Simulation summary

[DFT-r2SCAN] InGaZnO₄ in the amorphous state, In atom (bonded to 5 O and 1 H; to 5 O without the defect; 2.16 Å from the defect) at interstitial H (charge -1; as H on metal; nearest metals Zn at 1.7 Å, Zn at 1.8 Å, In at 2.2 Å, Zn at 2.5 Å and In at 3.2 Å) (remark: not checked against measurements; a learned potential made the glass; usually not the lowest form at this charge; without the cell's charged background, about 0.2 eV higher per unit of positive charge; with the core hole its sign may differ): initial-state In 1s binding-energy shift (relative to its element's mean in the defect-free film) = 0.28 eV, initial-state In 1s binding-energy shift (relative to the same atom without the defect) = -0.03 eV